Simulation summary

Crystal; Symmetry; Functional; Result
NbZrTa2Si2; I4mm; r2SCAN meta-GGA; theoretical band gap 0.00 eV
Cd3Al2Se6; R3; r2SCAN meta-GGA; "hole mass (harmonic mean over directions) 0.757 m_e; highest zone-centre vibration of the computed cell 361.1 cm⁻¹"
Ce2NBi; P4/nmm; DFT (PBEsol); "density of states within about 0.2 eV of the Fermi level 3.663 states/eV per atom; spin polarisation near the Fermi level 86.62 %; largest spin moment on one atom 0.641 μB"
antiperovskite Ca3AuN; -; optB88-vdW; theoretical band gap 0.00 eV